Relaxed structures from a DFT study of Hf on Si's site at the 90° Shockley partial in Si (Fd-3m)

They can include metastable forms and reference structures, such as a clean host or a free molecule. Learned potentials proposed many of the starting structures, and made any amorphous part.

The defect in the dipole's cell (HfSi575), relaxed in r2SCAN:
576
Lattice="18.8602 -18.9094 0.0129 21.0645 18.9094 -0.0214 0 0 15.3992" pbc="T T T"
Si 19.644 -16.149 0.018
Si 21.831 -15.345 0.019
Si 15.072 -12.999 0.014
Si 21.74 -12.988 0.014
Si 17.292 -12.204 0.017
Si 23.924 -12.155 0.014
Si 10.547 -9.872 0.016
Si 17.258 -9.839 0.014
Si 23.899 -9.814 0.011
Si 19.482 -9.055 0.013
Si 19.507 -6.696 0.015
Si 26.124 -6.69 0.007
Si 8.26 -5.885 0.009
Si 15.063 -5.897 0.006
Si 21.732 -5.907 0.014
Si 28.345 -5.944 0.041
Si 34.866 -3.636 0.011
Si 15.156 -3.529 0.005
Si 21.789 -3.549 0.036
Si 3.688 -2.756 0.018
Si 17.428 -2.756 0.005
Si 24.004 -2.758 0.04
Si 17.732 -0.407 0.013
Si 1.088 0.397 0.029
Si 19.971 0.396 -0.006
Si 20.258 2.745 0.005
Si 34.021 2.702 0.015
Si 7.342 2.799 0.001
Si 13.741 2.902 0.015
Si 29.333 3.412 0.04
Si 22.509 3.538 0.003
Si 36.229 3.546 0.004
Si 15.952 3.608 0.006
Si 29.361 5.814 0.017
Si 16.015 5.943 0.009
Si 22.618 5.896 0.002
Si 31.608 6.634 -0.002
Si 18.227 6.711 0.002
Si 24.864 6.667 0.001
Si 24.896 9.036 0
Si 18.252 9.056 0.004
Si 13.853 9.828 0.028
Si 20.46 9.847 -0.003
Si 27.13 9.822 0.012
Si 20.43 12.202 -0.004
Si 27.106 12.199 0
Si 16.035 12.939 -0.006
Si 22.638 12.993 -0.006
Si 22.546 15.352 -0.009
Si 18.149 16.136 0.003
Si 3.354 -0.396 0.08
Si 7.631 0.435 0.071
Si 13.838 12.16 0.062
Si 28.402 -3.608 0.172
Si 30.602 -2.842 0.165
Si 13.344 0.62 0.262
Si 31.143 -0.608 0.677
Si 11.132 0.624 1.255
Si 33.352 -0.607 1.664
Si 11.711 -3.423 1.804
Si 10.577 2.877 1.759
Si 16.329 -16.147 1.942
Si 18.528 -15.344 1.944
Si 18.424 -12.988 1.939
Si 25.025 -12.955 1.924
Si 13.896 -12.259 1.938
Si 20.631 -12.197 1.938
Si 13.889 -9.866 1.93
Si 20.595 -9.842 1.935
Si 27.187 -9.814 1.909
Si 16.128 -9.065 1.94
Si 29.409 -9.101 1.932
Si 9.43 -9.047 1.942
Si 22.803 -9.042 1.937
Si 29.405 -6.786 1.947
Si 16.156 -6.688 1.943
Si 22.826 -6.692 1.936
Si 9.433 -6.641 1.929
Si 18.401 -5.909 1.941
Si 25.042 -5.912 1.933
Si 11.683 -5.824 1.869
Si 25.123 -3.562 1.935
Si 4.843 -3.536 1.946
Si 33.766 -2.897 1.929
Si 20.724 -2.75 1.95
Si 14.043 -2.696 1.907
Si 21.033 -0.402 1.916
Si 27.613 -0.443 1.895
Si 23.309 0.386 1.865
Si 37.717 0.403 1.915
Si 23.618 2.733 1.917
Si 4.078 2.763 1.934
Si 16.963 2.757 1.936
Si 32.735 3.381 1.931
Si 19.19 3.546 1.931
Si 25.916 3.469 1.902
Si 6.228 3.612 1.906
Si 12.71 3.741 1.919
Si 32.721 5.796 1.92
Si 19.297 5.9 1.927
Si 25.99 5.851 1.912
Si 12.732 6.049 1.926
Si 14.951 6.741 1.935
Si 21.522 6.694 1.925
Si 8.342 6.774 1.863
Si 28.267 9.02 1.935
Si 14.958 9.067 1.947
Si 21.559 9.054 1.924
Si 17.159 9.845 1.931
Si 23.784 9.841 1.922
Si 17.129 12.187 1.93
Si 23.762 12.206 1.921
Si 19.321 12.986 1.924
Si 25.984 13.006 1.925
Si 19.242 15.337 1.925
Si 21.421 16.143 1.921
Si 21.09 18.5 1.927
Si 31.597 -6.013 2.022
Si 18.484 -3.545 1.951
Si 27.343 -2.789 2.032
Si 7.062 -2.704 1.955
Si 14.522 -0.368 2.01
Si 4.484 0.416 2
Si 16.741 0.403 1.96
Si 30.385 2.641 2.03
Si 28.251 6.618 1.956
Si 31.589 -3.688 2.089
Si 6.797 -0.336 2.106
Si 29.807 0.337 2.329
Si 11.23 -0.335 3.463
Si 34.262 0.335 3.679
Si 9.468 3.69 3.696
Si 26.088 -9.069 3.843
Si 12.773 -9.035 3.847
Si 12.785 -6.634 3.825
Si 10.656 -2.644 3.754
Si 24.286 -0.409 3.825
Si 36.575 -0.419 3.784
Si 1.11 0.405 3.846
Si 26.503 0.373 3.773
Si 33.99 2.7 3.828
Si 13.68 2.795 3.829
Si 22.52 3.539 3.841
Si 36.213 3.531 3.836
Si 22.628 5.901 3.844
Si 9.45 6.014 3.767
Si 24.877 6.676 3.835
Si 24.913 9.053 3.84
Si 20.424 12.189 3.848
Si 27.149 12.248 3.845
Si 22.631 12.98 3.845
Si 22.544 15.338 3.84
Si 18.124 16.145 3.837
Si 19.651 -16.146 3.869
Si 21.836 -15.341 3.871
Si 15.065 -13.013 3.858
Si 21.735 -12.99 3.863
Si 17.288 -12.215 3.862
Si 23.927 -12.192 3.859
Si 10.545 -9.876 3.863
Si 17.259 -9.85 3.86
Si 23.889 -9.849 3.858
Si 19.484 -9.062 3.86
Si 19.511 -6.702 3.858
Si 26.089 -6.742 3.855
Si 28.308 -6.052 3.865
Si 15.044 -5.87 3.865
Si 21.735 -5.906 3.858
Si 8.323 -5.805 3.864
Si 28.338 -3.75 3.877
Si 21.827 -3.551 3.854
Si 34.833 -3.613 3.878
Si 15.102 -3.491 3.871
Si 8.311 -3.388 3.854
Si 3.673 -2.766 3.864
Si 24.056 -2.763 3.852
Si 17.385 -2.74 3.868
Si 3.342 -0.406 3.87
Si 17.711 -0.392 3.922
Si 13.426 0.435 3.902
Si 19.983 0.4 3.872
Si 20.267 2.749 3.853
Si 26.983 2.697 3.871
Si 7.295 2.897 3.858
Si 15.9 3.555 3.857
Si 29.356 5.816 3.914
Si 15.993 5.906 3.859
Si 31.607 6.629 3.854
Si 18.21 6.685 3.852
Si 11.645 6.773 3.854
Si 18.243 9.034 3.85
Si 11.643 9.09 3.864
Si 13.86 9.816 3.878
Si 20.451 9.833 3.851
Si 27.152 9.854 3.852
Si 13.847 12.139 3.91
Si 16.028 12.953 3.862
Si 30.469 -2.874 4.021
Si 29.322 3.417 3.977
Si 7.705 0.607 4.125
Si 29.906 -0.626 4.532
Si 9.907 0.615 5.127
Si 27.689 -0.62 5.512
Si 10.444 2.86 5.631
Si 11.702 -3.433 5.741
Si 27.287 -2.901 5.727
Si 33.422 -0.435 5.711
Si 37.705 0.395 5.703
Si 8.357 6.755 5.718
Si 21.112 18.508 5.741
Si 16.304 -16.156 5.785
Si 18.511 -15.357 5.792
Si 18.414 -12.998 5.79
Si 25.024 -12.94 5.798
Si 13.94 -12.21 5.783
Si 20.622 -12.207 5.79
Si 20.584 -9.852 5.787
Si 13.912 -9.834 5.77
Si 27.194 -9.823 5.765
Si 9.428 -9.051 5.789
Si 22.792 -9.059 5.782
Si 29.404 -9.069 5.798
Si 16.146 -9.05 5.782
Si 29.401 -6.752 5.81
Si 16.171 -6.682 5.778
Si 22.808 -6.714 5.783
Si 9.432 -6.649 5.786
Si 31.605 -6.005 5.843
Si 18.414 -5.907 5.781
Si 25.02 -5.945 5.778
Si 11.677 -5.832 5.764
Si 4.827 -3.553 5.782
Si 25.074 -3.612 5.778
Si 18.498 -3.547 5.771
Si 33.722 -2.797 5.779
Si 7.032 -2.707 5.773
Si 14.004 -2.691 5.822
Si 20.737 -2.749 5.764
Si 21.05 -0.402 5.787
Si 4.322 0.409 5.822
Si 16.583 0.41 5.848
Si 23.291 0.405 5.769
Si 4.082 2.774 5.784
Si 16.951 2.752 5.786
Si 23.594 2.753 5.776
Si 19.188 3.539 5.777
Si 25.867 3.532 5.77
Si 32.861 3.503 5.785
Si 6.237 3.634 5.802
Si 12.656 3.596 5.76
Si 12.699 5.943 5.773
Si 19.296 5.897 5.777
Si 25.97 5.894 5.774
Si 32.784 5.876 5.774
Si 14.917 6.695 5.785
Si 21.525 6.684 5.773
Si 28.228 6.659 5.808
Si 14.941 9.033 5.798
Si 21.559 9.044 5.773
Si 28.258 9.045 5.786
Si 17.15 9.813 5.775
Si 23.786 9.825 5.771
Si 17.131 12.154 5.77
Si 23.758 12.192 5.768
Si 19.317 12.984 5.769
Si 25.977 12.99 5.77
Si 19.246 15.342 5.754
Si 21.428 16.146 5.76
Si 31.595 -3.682 5.887
Si 6.53 -0.372 5.885
Si 14.258 -0.328 5.949
Si 30.638 2.672 5.885
Si 31.235 0.364 6.17
Si 9.814 -0.368 7.311
Si 26.76 0.344 7.515
Si 28.405 -3.607 7.624
Si 10.405 -2.678 7.598
Si 24.437 -0.415 7.634
Si 34.524 0.366 7.6
Si 9.465 3.689 7.591
Si 9.441 6.014 7.648
Si 19.644 -16.149 7.718
Si 21.831 -15.345 7.72
Si 15.072 -13 7.714
Si 21.74 -12.988 7.715
Si 17.292 -12.204 7.717
Si 23.924 -12.155 7.714
Si 10.548 -9.869 7.716
Si 17.258 -9.839 7.713
Si 23.899 -9.814 7.71
Si 12.782 -9.055 7.698
Si 19.483 -9.054 7.712
Si 26.107 -9.029 7.69
Si 12.809 -6.668 7.675
Si 19.509 -6.694 7.711
Si 26.126 -6.689 7.702
Si 8.26 -5.885 7.71
Si 15.063 -5.896 7.706
Si 21.734 -5.904 7.707
Si 28.346 -5.94 7.727
Si 34.866 -3.638 7.653
Si 8.186 -3.51 7.7
Si 15.157 -3.528 7.705
Si 21.793 -3.546 7.684
Si 3.687 -2.757 7.72
Si 17.429 -2.756 7.706
Si 24.008 -2.75 7.666
Si 17.733 -0.407 7.714
Si 36.736 -0.413 7.66
Si 1.087 0.397 7.73
Si 19.974 0.397 7.697
Si 20.258 2.746 7.706
Si 27.021 2.698 7.65
Si 34.02 2.7 7.711
Si 7.342 2.799 7.704
Si 13.742 2.903 7.72
Si 29.332 3.424 7.74
Si 22.509 3.539 7.705
Si 36.228 3.546 7.704
Si 15.952 3.609 7.709
Si 29.363 5.822 7.719
Si 16.015 5.944 7.711
Si 22.618 5.898 7.704
Si 31.609 6.638 7.698
Si 18.228 6.71 7.704
Si 24.864 6.669 7.707
Si 11.642 6.767 7.695
Si 24.896 9.037 7.704
Si 11.635 9.095 7.715
Si 18.252 9.056 7.705
Si 13.854 9.822 7.722
Si 20.461 9.846 7.698
Si 27.13 9.823 7.714
Si 20.429 12.202 7.695
Si 27.106 12.2 7.701
Si 16.033 12.938 7.685
Si 22.638 12.991 7.694
Si 22.546 15.351 7.692
Si 18.149 16.135 7.673
Si 30.605 -2.854 7.838
Si 3.353 -0.397 7.782
Si 7.631 0.435 7.772
Si 13.838 12.151 7.75
Si 13.345 0.62 7.965
Si 31.149 -0.62 8.353
Si 11.133 0.624 8.957
Si 27.188 -2.799 9.367
Si 33.351 -0.617 9.359
Si 11.715 -3.424 9.507
Si 27.587 -0.455 9.543
Si 10.577 2.877 9.462
Si 16.328 -16.149 9.641
Si 18.527 -15.345 9.644
Si 18.424 -12.989 9.639
Si 25.029 -12.944 9.626
Si 13.895 -12.261 9.637
Si 20.63 -12.197 9.638
Si 13.89 -9.867 9.63
Si 20.595 -9.842 9.635
Si 27.191 -9.79 9.618
Si 16.128 -9.065 9.639
Si 9.43 -9.047 9.643
Si 22.801 -9.041 9.636
Si 29.394 -9.023 9.647
Si 16.16 -6.688 9.642
Si 22.826 -6.695 9.632
Si 9.434 -6.64 9.63
Si 18.406 -5.909 9.638
Si 25.039 -5.917 9.63
Si 11.684 -5.824 9.57
Si 25.025 -3.574 9.582
Si 4.839 -3.536 9.649
Si 18.503 -3.545 9.642
Si 33.82 -2.899 9.585
Si 20.752 -2.754 9.629
Si 14.049 -2.698 9.61
Si 21.043 -0.404 9.615
Si 23.318 0.384 9.566
Si 37.713 0.4 9.614
Si 23.62 2.733 9.618
Si 4.081 2.767 9.634
Si 16.965 2.757 9.637
Si 32.733 3.373 9.628
Si 19.192 3.545 9.633
Si 25.918 3.471 9.614
Si 6.23 3.62 9.607
Si 12.71 3.742 9.624
Si 32.719 5.791 9.619
Si 19.298 5.9 9.629
Si 25.991 5.852 9.622
Si 12.732 6.051 9.636
Si 14.95 6.745 9.637
Si 21.523 6.694 9.628
Si 8.344 6.793 9.568
Si 28.268 9.021 9.637
Si 14.955 9.072 9.648
Si 21.559 9.054 9.626
Si 17.156 9.848 9.629
Si 23.784 9.84 9.625
Si 17.125 12.19 9.627
Si 23.761 12.206 9.623
Si 19.317 12.987 9.621
Si 25.983 13.006 9.626
Si 19.225 15.337 9.614
Si 21.408 16.142 9.616
Si 21.087 18.502 9.627
Si 29.366 -6.686 9.702
Si 31.598 -6.039 9.711
Si 31.674 -3.728 9.697
Si 7.06 -2.704 9.657
Si 14.525 -0.37 9.71
Si 4.484 0.419 9.701
Si 16.743 0.403 9.662
Si 30.38 2.629 9.726
Si 28.251 6.619 9.658
Si 6.796 -0.335 9.807
Si 29.797 0.311 9.999
Si 11.231 -0.337 11.163
Si 34.253 0.324 11.381
Si 9.468 3.696 11.396
Si 12.773 -9.036 11.546
Si 26.109 -8.995 11.543
Si 12.788 -6.635 11.525
Si 24.058 -2.758 11.546
Si 10.656 -2.646 11.454
Si 24.298 -0.412 11.528
Si 36.57 -0.422 11.485
Si 26.533 0.325 11.471
Si 1.109 0.408 11.545
Si 33.988 2.692 11.526
Si 13.683 2.79 11.528
Si 22.524 3.534 11.544
Si 36.21 3.526 11.534
Si 22.63 5.898 11.546
Si 9.45 6.022 11.466
Si 24.878 6.672 11.543
Si 24.913 9.05 11.544
Si 20.42 12.192 11.547
Si 27.148 12.247 11.546
Si 22.627 12.982 11.545
Si 22.53 15.34 11.54
Si 18.118 16.141 11.537
Si 19.655 -16.14 11.569
Si 21.84 -15.331 11.57
Si 15.063 -13.016 11.557
Si 21.745 -12.977 11.563
Si 17.286 -12.216 11.561
Si 23.937 -12.165 11.559
Si 10.546 -9.878 11.562
Si 17.258 -9.851 11.559
Si 23.911 -9.814 11.557
Si 19.483 -9.062 11.559
Si 19.514 -6.702 11.558
Si 26.16 -6.648 11.556
Si 15.048 -5.871 11.564
Si 21.739 -5.909 11.557
Si 8.322 -5.806 11.564
Si 28.324 -5.721 11.589
Si 21.832 -3.553 11.553
Si 34.827 -3.615 11.578
Si 15.117 -3.493 11.57
Si 8.311 -3.389 11.554
Hf 28.34 -3.012 11.602
Si 3.663 -2.765 11.564
Si 17.408 -2.743 11.567
Si 3.34 -0.403 11.57
Si 17.717 -0.394 11.622
Si 13.427 0.432 11.602
Si 19.99 0.394 11.572
Si 20.271 2.745 11.554
Si 26.997 2.668 11.574
Si 7.296 2.901 11.557
Si 15.901 3.557 11.557
Si 29.358 5.809 11.612
Si 15.993 5.909 11.56
Si 31.608 6.625 11.553
Si 18.209 6.688 11.552
Si 11.638 6.798 11.554
Si 18.24 9.039 11.55
Si 11.63 9.122 11.563
Si 13.856 9.824 11.581
Si 20.449 9.836 11.551
Si 27.152 9.853 11.553
Si 13.847 12.146 11.613
Si 16.028 12.955 11.562
Si 30.838 -2.865 11.691
Si 29.326 3.407 11.675
Si 7.705 0.61 11.823
Si 29.973 -0.677 12.182
Si 9.908 0.616 12.824
Si 27.708 -0.706 13.218
Si 10.445 2.861 13.327
Si 11.705 -3.434 13.438
Si 33.417 -0.444 13.419
Si 37.702 0.393 13.404
Si 8.359 6.774 13.413
Si 21.11 18.51 13.441
Si 16.302 -16.158 13.485
Si 18.509 -15.358 13.491
Si 18.413 -13 13.489
Si 25.028 -12.929 13.495
Si 13.938 -12.213 13.483
Si 20.621 -12.208 13.489
Si 20.582 -9.855 13.487
Si 13.911 -9.836 13.47
Si 27.199 -9.798 13.456
Si 9.428 -9.054 13.488
Si 16.146 -9.051 13.482
Si 22.789 -9.062 13.482
Si 29.395 -9.004 13.488
Si 9.432 -6.651 13.485
Si 16.173 -6.683 13.479
Si 22.802 -6.721 13.487
Si 29.375 -6.667 13.472
Si 25.011 -5.959 13.478
Si 18.417 -5.908 13.482
Si 11.677 -5.833 13.463
Si 4.824 -3.553 13.479
Si 24.956 -3.633 13.521
Si 18.516 -3.549 13.479
Si 20.764 -2.755 13.482
Si 33.772 -2.796 13.521
Si 7.03 -2.706 13.47
Si 14.009 -2.693 13.518
Si 21.057 -0.407 13.49
Si 4.322 0.413 13.521
Si 16.584 0.409 13.545
Si 23.298 0.395 13.472
Si 23.6 2.743 13.478
Si 4.084 2.779 13.482
Si 16.952 2.751 13.484
Si 19.188 3.538 13.475
Si 25.879 3.502 13.475
Si 32.86 3.495 13.484
Si 6.239 3.643 13.5
Si 12.656 3.597 13.453
Si 12.7 5.944 13.46
Si 19.296 5.897 13.476
Si 25.976 5.874 13.476
Si 32.783 5.87 13.474
Si 14.916 6.701 13.484
Si 21.524 6.684 13.472
Si 28.229 6.652 13.506
Si 14.939 9.04 13.499
Si 21.558 9.045 13.472
Si 28.259 9.04 13.485
Si 17.148 9.817 13.476
Si 23.784 9.828 13.47
Si 17.129 12.158 13.473
Si 23.756 12.194 13.466
Si 19.314 12.986 13.471
Si 25.975 12.991 13.469
Si 19.229 15.343 13.464
Si 21.415 16.146 13.464
Si 31.604 -6.006 13.551
Si 6.53 -0.37 13.582
Si 14.26 -0.331 13.647
Si 30.637 2.66 13.581
Si 31.665 -3.691 13.664
Si 27.128 -2.972 13.779
Si 31.221 0.347 13.88
Si 9.814 -0.368 15.008
Si 26.774 0.27 15.234
Si 10.405 -2.678 15.294
Si 24.434 -0.431 15.341
Si 34.524 0.369 15.3
Si 9.465 3.689 15.285
Si 9.442 6.014 15.338
Si 12.781 -9.057 15.397
Si 26.106 -9.029 15.387
Si 12.809 -6.67 15.374
Si 8.186 -3.51 15.396
Si 36.735 -0.413 15.364
Si 27.031 2.65 15.353
Si 11.644 6.763 15.377
Si 11.639 9.09 15.38
